DFT results

According to HSE06, the (10-11) surface plane of SrMg2F6 (strontium magnesium fluoride) (P-31m) (13.6-Å-thick slab) has a calculated band gap Eg of 8.32 eV.

At the HSE03 level, the (10-10) surface of IrNi5 (P-62m) (15.0 Å film) shows a calculated band gap Eg of 0.00 eV.

According to HISS, Mg2ZnN2 (magnesium zinc nitride) (C2/m) has a calculated band gap Eg of 2.35 eV.

According to HSE06, the (11-20) surface of Mn2ZnO6 (P-31m) (9.6 Å film) (remark: doubtful) has a calculated band gap Eg of 0.35 eV.